α-cristobalite SiO2(101) with 4.9 single silanols per nm², band of the Si-O stretch of OH bonded to Si (mixed with the bend of OH bonded to Si; motion of the slab's own bonds; 9 modes per cell) at the reacting site before the step O-H* + Si(nPr)(OMe)3 → O-Si(nPr)(OMe)2* + MeOH, 1.6 nm² cell | PBEsol | mean length of the stretching bonds 1.641 Å